Calculated properties

HISS+SOC run on Pd3Ni3Ge2Si in P-62m finished: density of states within about 0.2 eV of the Fermi level = 0.187 states/eV per atom